Simulation summary

According to HSE06 hybrid DFT, Tl2CdO2 (I4/mmm) has a calculated smallest direct gap of 1.13 eV and a ρ_calc of 8.17 g cm⁻³.

According to r2SCAN meta-GGA, Fr2 O3 Po1 (P1̄) has a net magnetic moment μ of 0.00 μB/atom.